1. alpha-quartz SiO₂ in P3₂21, V_{Si}-Hᵢ complex, charge -2, spin 1/2, about C1 symmetry, nucleus: O with 2 Si at 1.60 to 1.81 Å, part of the defect, 2.49 Å from the atom with the most spin: HSE06 smallest-magnitude principal value of the ¹⁷O hyperfine tensor -13.1 MHz, oxygen-17 hyperfine interaction tensor eigenvalue with the middle absolute value -13.2 MHz, ¹⁷O A-tensor eigenvalue of largest magnitude -28.9 MHz, core-polarization contribution to the ¹⁷O isotropic hyperfine coupling constant 3.69 MHz
2. rutile (TiO₂), Al_{Ti} defect, charge +1, spin 1, about Cs symmetry, nucleus: O with 2 Ti at 1.87 to 2.06 Å and 1 Al at 1.92 Å, 2.66 Å from the atom with the most spin: HSE06 smallest-magnitude principal value of the ¹⁷O hyperfine tensor -1.31 MHz, oxygen-17 hyperfine interaction tensor eigenvalue with the middle absolute value -8.76 MHz, ¹⁷O A-tensor eigenvalue of largest magnitude -9.80 MHz, core-polarization contribution to the ¹⁷O isotropic hyperfine coupling constant 4.19 MHz